First-principles data

Q: What does r2SCAN+rVV10 give for vacancy-compensated Ca-doped Pca2₁ Hf0.5Zr0.5O2, Ca on 3.12% of cation sites and vacancies on 1.56% of O sites (single-domain (001) epitaxial film at +2% in-plane biaxial strain, single Zr16Hf15CaO63 SQS, 1 ∥ long axis, 3 ∥ polarization defined relative to the fluorite phase) (remark: not checked against measurements)?
A: The d33,f along the film normal is -5.72 pm/V.

Q: What does DFT-r2SCAN give for wurtzite ZnO:La with 12.5% cation-site substitution and 6.25% of cation sites vacant for charge compensation (unstressed single-domain crystal, disorder represented by a single Zn39La6O48 quasirandom cell) (remark: the same calculation in r2SCAN+rVV10 missed its lab check)?
A: The effective piezoelectric coefficient d33,f of a clamped film along c is 7.81 pm/V.

Task: estimate the DFT-r2SCAN result for Sc-substituted wurtzite AlN (16.7% cation-site substitution) ((0001) film, +2% biaxial strain, one Al40Sc8N48 SQS, single-domain) (remark: not checked against measurements).
Answer: d33,f along the film normal 10.60 pm/V

Task: estimate the DFT (LDA) result for polar orthorhombic (Pca21) ZrO2 with Ba on 3.12% of the cation sites and compensating vacancies on 1.56% of the O sites ((111) film at +3% biaxial strain, one quasi-random Zr31BaO63 cell, single domain, axis 1 the long one and 3 along the polarization as counted from fluorite) (remark: not checked against measurements).
Answer: d33,f along the film normal 1.96 pm/V